Ba-Cu-Bi compound BaCuBi₃ (No. 31) / r²SCAN+rVV10 / formation energy: -0.36 eV/atom